DFT results

[DFT-r2SCAN] wurtzite Al₀.₇₅Sc₀.₂₅N containing 8.33 at.% boron relative to total cations, stress-free, Al₃₂Sc₁₂B₄N₄₈ SQS supercell, one configuration, monodomain (remark: the same calculation in r2SCAN+rVV10 missed its lab check): piezoelectric constant d33 = 13.6 pm/V, piezoelectric constant d31 = -5.1 pm/V, piezoelectric constant d15 = -2.4 pm/V, piezoelectric constant d33,f of a clamped film (along c) = 8.68 pm/V
[rev-vdW-DF2//r2SCAN+rVV10] amorphous SiO₂ after drying, with exposed, strained Si and a free OH coverage of 1.4 per nm², reaction MoOCl4 → MoOCl4* (with its Mo=O added across a bond of the surface's Si, which opens), cell footprint 1.45 nm² (remark: r2SCAN+rVV10 missed its lab check on barriers; one patch of a glass that a learned potential made; the slab has a lower form): activation barrier (from the adsorbed state) = 0.41 eV, transition-state energy (relative to the separated reactants) = -0.30 eV
[DD-r2SCAN] diamond cubic Si (Fd-3m), interstitial W, net spin 1 μB at charge +1 and 0 μB at charge 0: mass-weighted displacement ΔQ between the charge states (+1/0) = 1.04 amu^½ Å, largest displacement of an atom between the charge states (+1/0) = 0.07 Å
[B2GP-PLYP-D3(BJ)//ωB97X-D3(BJ)] the gas-phase dissociative ionization e⁻ + MnCl2 → MnCl⁺ + Cl + 2 e⁻ (remark: not checked against measurements): thermochemical threshold energy at 0 K = 12.32 eV
[ωB97X-D3(BJ)] complex of Si(CH₃)(OCH₃)₃ with Al(CH₃O)(CH₃)₂ formed when Si(OCH₃)₄ and Al(CH₃)₃ exchange ligands in the gas phase, spin-zero state: Al-O distance (bond that the reaction forms) = 1.75 Å, Al-O Mayer bond order (bond that the reaction forms) = 0.89
[r2SCAN+rVV10] carbon-doped oxide (SiCOH) with one CH3 for every three Si (amorphous Si₃₀C₁₀O₅₅H₃₀ model), based on 5 structures with 125 atoms each (remark: the glass is a bond-switching model): density = 1.81 g/cm³
[r2SCAN+rVV10] clean (110) facet of Mo, reaction Ru(EtCp)2 → C14H17Ru* + H* (by C-H scission; Ru(EtCp)2 = bis(ethylcyclopentadienyl)ruthenium) at a full inhibitor layer of (dimethylamino)trimethylsilane (bound by SiMe3(NMe2) → SiC5H14N* + ½ H2; 2.0 per nm²), cell footprint 1.54 nm² (remark: the inhibitors move aside, over an unknown barrier): reacting C-H distance at the transition state = 1.47 Å, reacting H-Mo distance at the transition state = 1.86 Å, reacting C-Mo distance at the transition state = 2.34 Å
[DFT-r2SCAN] a-In-Zn-O (cation ratio In:Zn = 1:3), Zn atom (bonded to 4 O; to 5 O without the defect; 3.90 Å from the defect) at an O vacancy holding two H (charge +2; as one H on metal and a hydroxyl; the missing O was bonded to 1 In and 3 Zn; nearest metals Zn at 1.9 Å, Zn at 1.9 Å, In at 2.4 Å, Zn at 2.5 Å and Zn at 3.0 Å) (remark: not checked against measurements; a learned potential made the glass; without the cell's charged background, about 0.2 eV higher per unit of positive charge; with the core hole its sign may differ): initial-state Zn 1s binding-energy shift (relative to its element's mean in the defect-free film) = 0.23 eV, initial-state Zn 1s binding-energy shift (relative to the same atom without the defect) = 0.30 eV